crystal	space group	theory	result
Ir5PtAl6	No. 65	r²SCAN	ε″ (interband, 3 eV) 10; ε″ (interband, 5 eV) 6.9
Pd2ZnAl8	No. 12	r²SCAN	ε″ (interband, 3 eV) 20; ε″ (interband, 5 eV) 4.8
Ti3NbAl3	P63/m	r²SCAN	ε″ (interband, 3 eV) 18; ε″ (interband, 5 eV) 6.6
Au6Ga2Sn	No. 12	r²SCAN	ε″ (interband, 0.5 eV) 108; ε″ (interband, 0.75 eV) 71; ε″ (interband, 1 eV) 44; ε″ (interband, 1.25 eV) 27; ε″ (interband, 1.5 eV) 21; ε″ (interband, 2 eV) 16
Cu7Zn	No. 225	r²SCAN	ε″ (interband, 3 eV) 6.5; ε″ (interband, 5 eV) 6.9
PtInAl	Pnma	r²SCAN	ε″ (interband, 3 eV) 12; ε″ (interband, 5 eV) 7.4
Sc2Zn2Ga	No. 127	r²SCAN	ε″ (interband, 0.5 eV) 39; ε″ (interband, 0.75 eV) 25; ε″ (interband, 1 eV) 25; ε″ (interband, 1.25 eV) 30; ε″ (interband, 1.5 eV) 29; ε″ (interband, 2 eV) 17
IrAgB	No. 43	r²SCAN	ε″ (interband, 3 eV) 15; ε″ (interband, 5 eV) 7.6
BaAuAlSn2	No. 107	r²SCAN	ε″ (interband, 3 eV) 16; ε″ (interband, 5 eV) 5.1
Ga3Ge	No. 221	r²SCAN	ε″ (interband, 0.5 eV) 166; ε″ (interband, 0.75 eV) 64; ε″ (interband, 1 eV) 49; ε″ (interband, 1.25 eV) 33; ε″ (interband, 1.5 eV) 37; ε″ (interband, 2 eV) 18
Ni4AuAl5	P4/mmm	r²SCAN	ε″ (interband, 0.5 eV) 35; ε″ (interband, 0.75 eV) 9.1; ε″ (interband, 1 eV) 4.2; ε″ (interband, 1.25 eV) 4.3; ε″ (interband, 1.5 eV) 5.8; ε″ (interband, 2 eV) 17
ScPd9Cu2	No. 123	r²SCAN	ε″ (interband, 3 eV) 11; ε″ (interband, 5 eV) 6.5
SrZrPt	No. 129	r²SCAN	ε″ (interband, 0.5 eV) 24; ε″ (interband, 0.75 eV) 13; ε″ (interband, 1 eV) 9.6; ε″ (interband, 1.25 eV) 6.6; ε″ (interband, 1.5 eV) 12; ε″ (interband, 2 eV) 17
BaPd4Ge4	No. 87	r²SCAN	ε″ (interband, 3 eV) 9.7; ε″ (interband, 5 eV) 6.6
ZnIn2Ga3	No. 8	r²SCAN	ε″ (interband, 0.5 eV) 136; ε″ (interband, 0.75 eV) 95; ε″ (interband, 1 eV) 87; ε″ (interband, 1.25 eV) 74; ε″ (interband, 1.5 eV) 50; ε″ (interband, 2 eV) 28
Ca3Tl2Pb	Cmmm	r²SCAN	ε″ (interband, 0.5 eV) 116; ε″ (interband, 0.75 eV) 51; ε″ (interband, 1 eV) 30; ε″ (interband, 1.25 eV) 19; ε″ (interband, 1.5 eV) 12; ε″ (interband, 2 eV) 6.0
Au4In3Si	No. 25	r²SCAN	ε″ (interband, 3 eV) 8.0; ε″ (interband, 5 eV) 3.9
YNi2As2	P4/nmm	r²SCAN	ε″ (interband, 0.5 eV) 66; ε″ (interband, 0.75 eV) 53; ε″ (interband, 1 eV) 35; ε″ (interband, 1.25 eV) 20; ε″ (interband, 1.5 eV) 16; ε″ (interband, 2 eV) 16
Sr3Pd2Sn9	No. 71	r²SCAN	ε″ (interband, 3 eV) 13; ε″ (interband, 5 eV) 5.8
K2Tl(CO3)2	No. 12	r²SCAN	ε″ (interband, 3 eV) 1.3; ε″ (interband, 5 eV) 0.22
Ca2In9Sn	No. 123	r²SCAN	ε″ (interband, 0.5 eV) 188; ε″ (interband, 0.75 eV) 132; ε″ (interband, 1 eV) 88; ε″ (interband, 1.25 eV) 56; ε″ (interband, 1.5 eV) 36; ε″ (interband, 2 eV) 15
PrPdGa	No. 62	r²SCAN	ε″ (interband, 0.5 eV) 98; ε″ (interband, 0.75 eV) 67; ε″ (interband, 1 eV) 47; ε″ (interband, 1.25 eV) 34; ε″ (interband, 1.5 eV) 20; ε″ (interband, 2 eV) 14
MgIn5	No. 65	r²SCAN	ε″ (interband, 3 eV) 3.8; ε″ (interband, 5 eV) 0.83
Ca5AuIn4	No. 123	r²SCAN	ε″ (interband, 0.5 eV) 47; ε″ (interband, 0.75 eV) 23; ε″ (interband, 1 eV) 13; ε″ (interband, 1.25 eV) 14; ε″ (interband, 1.5 eV) 15; ε″ (interband, 2 eV) 8.8
Ti2MoNi	No. 123	r²SCAN	ε″ (interband, 0.5 eV) 83; ε″ (interband, 0.75 eV) 64; ε″ (interband, 1 eV) 46; ε″ (interband, 1.25 eV) 33; ε″ (interband, 1.5 eV) 29; ε″ (interband, 2 eV) 35
Zr6RuAs2	No. 189	r²SCAN	ε″ (interband, 3 eV) 15; ε″ (interband, 5 eV) 11
Mn3B2	No. 127	r²SCAN	ε″ (interband, 0.5 eV) 65; ε″ (interband, 0.75 eV) 60; ε″ (interband, 1 eV) 55; ε″ (interband, 1.25 eV) 43; ε″ (interband, 1.5 eV) 35; ε″ (interband, 2 eV) 25
SrIn7	No. 225	r²SCAN	ε″ (interband, 3 eV) 5.0; ε″ (interband, 5 eV) 2.1
Ru5CuSi4	No. 123	r²SCAN	ε″ (interband, 0.5 eV) 30; ε″ (interband, 0.75 eV) 14; ε″ (interband, 1 eV) 18; ε″ (interband, 1.25 eV) 13; ε″ (interband, 1.5 eV) 30; ε″ (interband, 2 eV) 13
LaPt2Ga	No. 62	r²SCAN	ε″ (interband, 0.5 eV) 59; ε″ (interband, 0.75 eV) 35; ε″ (interband, 1 eV) 30; ε″ (interband, 1.25 eV) 25; ε″ (interband, 1.5 eV) 19; ε″ (interband, 2 eV) 26
LaMg2PtGa	No. 107	r²SCAN	ε″ (interband, 0.5 eV) 73; ε″ (interband, 0.75 eV) 38; ε″ (interband, 1 eV) 24; ε″ (interband, 1.25 eV) 27; ε″ (interband, 1.5 eV) 22; ε″ (interband, 2 eV) 13
Ta2Ni3Ge	No. 194	r²SCAN	ε″ (interband, 0.5 eV) 59; ε″ (interband, 0.75 eV) 44; ε″ (interband, 1 eV) 45; ε″ (interband, 1.25 eV) 43; ε″ (interband, 1.5 eV) 36; ε″ (interband, 2 eV) 22